α-cristobalite SiO2(101) with 4.9 single silanols per nm², band of the O-H stretch of OH bonded to Si (one mode per cell) at the reacting site before the step O-Hf(C5H5)(OH)2* + H2O → O-Hf(OH)3* + CpH (earlier: HfCp(NMe2)3 binds at O-H and loses NMe2 as HNMe2, then H2O replaces the grafted group's NMe2 with OH, releasing HNMe2 (twice)), 1.6 nm² cell by PBEsol -> mean length of the stretching bonds 0.978 Å